Calculated properties

At the ωB97M-V//r2SCAN+rVV10 level, the etch step (*NH)(*O)2SiF + CH3F(g) → (*O)2SiF2···*NH(CH3) (CH3F adding across the Si-N back bond; NH in place of one of the site's O neighbours) on α-cristobalite SiO2(101) with 4.9 single silanols per nm² (1.63 nm² cell) (remark: r2SCAN+rVV10 missed its lab check on barriers) shows an intrinsic barrier from the adsorbed state of 2.73 eV, a transition state energy with respect to the separated reactants of 2.40 eV and a reverse barrier of 2.92 eV.
At the HSE06-D3(BJ)//r2SCAN+rVV10 level, the reaction Si3H8(g) → SiH(SiH3)2* + H* (dissociative adsorption) at two neighbouring rebonded atoms at a step's foot (bare Si and bare Si) on clean Si(001)-(2×1) with rebonded SB steps (slab model with a 4.73 nm² lateral cell) (remark: r2SCAN+rVV10 missed its lab check on barriers; other bonds change too; the steps were kept buckled, though a level form with spins is lower in some methods) shows a forward reaction barrier from the adsorbed state of 0.21 eV, an ETS relative to separated reactants of -0.96 eV and an overall barrier height, largest energy difference between any state and a later, higher one of 0.21 eV.